Calculated properties

SnSr3Ba2S6 (C2, monoclinic)
functional: DFT-LDA
remark: doubtful: it includes the strain energy of another functional's geometry
mixing enthalpy with respect to C2/m Ba5SnS6 and C2/m Sr5SnS6: 12.91 meV/atom